Computed values

PBEsol run on Li2CdSnTe3Se (Cm) (remark: without LO-TO splitting) finished: highest phonon wavenumber at q = 0 (without LO–TO splitting) = 366 cm^-1
PET-OMAD-S+D3(BJ) (machine-learned potential) run on Cd2Hg3S2Te3 (R3m, rhombohedral) finished: C44 = 9.70 GPa, ν_H = 0.392, polycrystalline longitudinal sound velocity = 3.022 km s⁻¹, transverse elastic wave velocity in the polycrystal = 1.275 km s⁻¹, Debye temperature from elastic constants = 139.1 K
MACE-MPA-0 (machine-learned potential) run on TiV4AlC2 (P-6m2, hexagonal) (remark: without LO-TO splitting) finished: highest phonon wavenumber at q = 0 (without LO–TO splitting) = 594 cm^-1
TM run on TaRu3 (Pm-3m, cubic) finished: mean atomic volume = 14.5 A^3/atom
r2SCAN run on Tl2GaAl2N5 (I-4m2, tetragonal) finished: density = 7.637 g/cc, average nearest-neighbor distance = 1.990 Å, length of lattice vector a = 3.309 Å, unit cell dimension c = 23.93 Å, mean bond length between the Tl site and its 4 nearest neighbours = 2.227 Å
r2SCAN run on W2N (Pmmn) finished: near-Fermi-level density of states (DOS, window half-width ≈ 0.2 eV) = 0.311 states/eV per atom, free-carrier plasma energy averaged over all directions = 4.416 eV, directionally averaged resistivity–mean free path product = 14.25 10⁻¹⁶ Ω m²
HISS run on NaCu2 (Fd-3m, cubic) (remark: without LO-TO splitting) finished: highest phonon wavenumber at q = 0 (without LO–TO splitting) = 220 cm^-1
PBEsol run on Hf4AlP (I422, tetragonal) finished: near-Fermi-level density of states (DOS, window half-width ≈ 0.2 eV) = 0.404 states/eV per atom, Voigt–Reuss–Hill shear modulus = 91.06 GPa, Young's modulus (Voigt–Reuss–Hill average) = 224.3 GPa, C11 = 232.8 GPa, C12 = 90.33 GPa, C13 = 86.06 GPa
MACE-MPA-0 (machine-learned potential) run on Rh3Si (P4/mmm, tetragonal) finished: Voigt–Reuss–Hill shear modulus = 95.57 GPa, Young's modulus (Voigt–Reuss–Hill average) = 253.1 GPa, C11 = 379.1 GPa, C12 = 160.8 GPa, C13 = 181.3 GPa, C33 = 350.7 GPa
HSE06 run on Cu2Ni (Cmcm) finished: near-Fermi-level density of states (DOS, window half-width ≈ 0.2 eV) = 0.240 states/eV per atom
M06-SX run on Sc2S (P-3m1, trigonal) finished: theoretical band-gap energy = 0.00 eV
SevenNet-l3i5 (machine-learned potential) run on Tl2SrPbBr6 (R3, rhombohedral) finished: enthalpy of formation = -1.36 eV per atom
vdW-DF3-opt2 run on Mg2CuAl (Amm2, orthorhombic) finished: enthalpy of formation = -0.06 eV per atom
PBEsol run on ordered In0.5Al0.5S (C2/m, monoclinic) finished: enthalpy of formation = -0.80 eV per atom
PBEsol run on AgCuSb (F-43m, cubic), (001) in-plane biaxial strain of -4.5%, no out-of-plane cell relaxation finished: near-Fermi-level density of states (DOS, window half-width ≈ 0.2 eV) = 0.299 states/eV per atom, mean magnitude of the group velocity on the Fermi surface = 10.74 10⁵ m/s, ΔE vs. the undeformed cell = 56.24 meV/atom, average in-plane stress (tensile positive) = -12.11 GPa
HSE06 run on V4CP2N (P-3m1, trigonal) finished: near-Fermi-level density of states (DOS, window half-width ≈ 0.2 eV) = 0.423 states/eV per atom
PET-OMat-S (machine-learned potential) run on YScIn2N4 (R3m, rhombohedral), -3% uniaxial strain parallel to [0001] finished: ΔE vs. the undeformed cell = 10.20 meV/atom, uniaxial stress (tension positive) = -8.162 GPa
PBEsol run on Zr2Cu4SiGe3 (Amm2, orthorhombic) (remark: doubtful: it relaxed to a cell whose proportions differ from the given one's by over 8%) finished: enthalpy of formation = -0.41 eV per atom
PBEsol run on In3AlAs3Sb (Pm, monoclinic) finished: Debye temperature from elastic constants = 243.6 K
r2SCAN run on Rb2CaCd2Te4 (C2/m, monoclinic) finished: theoretical minimum direct band gap = 1.860 eV
HSE06 run on BaZnTe2O7 (Ama2), -3% biaxial strain in the (001) plane finished: theoretical band-gap energy = 3.85 eV
LDA run on ordered GeSe0.5Te0.5 (R3m, rhombohedral) (remark: doubtful: the gap is so narrow that the bands may be inverted) finished: electron effective mass m* = 0.19 m_0
SevenNet-l3i5+D3(BJ) (machine-learned potential) run on Ba2OsBiO6 (R-3, rhombohedral) (remark: not the ground state) finished: mean atomic volume = 15.5 A^3/atom
PBEsol run on V6CN2 (P-31m, trigonal), lattice fixed to that of Ta6CN2 finished: electrical resistivity at 300 K = 86.7 μΩ·cm